Task: estimate the PET-OMat-S (machine-learned potential) result for Ba5Zn3Cd3 [P-6m2].
Answer: atomic volume 35.1 Å^3/atom

Q: What does MACE-MPA-0 (machine-learned potential) give for a (110)-oriented Ge3Si surface [No. 122] (slab thickness 4.0 Å, H-passivated)?
A: The surface energy referenced to the bulk and molecular H2 is 0.200 J/m².